DFT results

Al on Y's site next to F on O's site in cubic Y2O3 (space group Ia-3) (charge +1, C1 symmetry) was studied in DFT-r2SCAN, where its mean separation of the defect's aluminum atom from 4 neighbouring oxygen atoms equals 1.861 Å, its mean separation of the defect's fluorine atom from 3 neighbouring yttrium atoms equals 2.283 Å and its net integrated spin magnetization equals 0 μ_B.